Calculated properties

According to PBEsol, Cu₂Al₅ in C2/m, monoclinic has a theoretical band gap of 0.00 eV.
According to HSE06, In₄GaAsSb₄ in Imm2, orthorhombic ((001) in-plane biaxial strain of +2.4%, no out-of-plane cell relaxation) has a theoretical band gap of 0.00 eV.
At the mTASK level, GeSi₇ in P4̄3m, cubic (+1.2% [111] uniaxial strain) shows a theoretical band gap of 1.02 eV.
According to PBEsol+D3(BJ), MgGa4As4Se in R3m (on the lattice of MgAl4As4Se) has a theoretical band gap of 0.51 eV.
At the QSGW level, ScInAlN₃ in P3m1, trigonal ((0001) plane strained biaxially by +2%) shows a theoretical band gap of 3.44 eV.
At the evGW0@PBEsol level, low cristobalite (silica) shows a theoretical band gap of 9.02 eV. In the lab, SiO2 (phase not stated) shows a band gap of 9.0 eV (indirect).
According to HSE06, Ta₁₀MoW in C2/m, monoclinic ((001) plane strained biaxially by +0.75%) has a theoretical band gap of 0.00 eV.
At the M05 level, InAl2PAs2 in I-4m2 (-2% uniaxial strain along [110]) shows a theoretical band gap of 2.86 eV.